{"compound": "rhombohedral YKS2", "space_group": "R-3m, rhombohedral", "system": "+1.5% uniaxial strain along [11-20]", "method": "PBEsol", "remark": "doubtful", "CBM effective mass [mₑ]": 0.55}